DFT results

With PBEsol, we obtain for titanium replacing niobium in orthorhombic TaNb2W4Mo (space group Pmmm, orthorhombic) (substituted fraction x = 1/8) a ΔE_sub of 0.0 eV.